Computed values

Calculations on rhombohedral Ag₂LiPCl₆ in #146 (-2% (0001) biaxial strain) with r²SCAN+D3(BJ) yield a volume of 30.8 Å3/atom. Calculations on orthorhombic VNiRbO₄ in #62 with PBE+U yield a cell parameter a of 9.008 Å, a cell length b of 5.639 Å and a cell parameter along the c axis of 10.49 Å.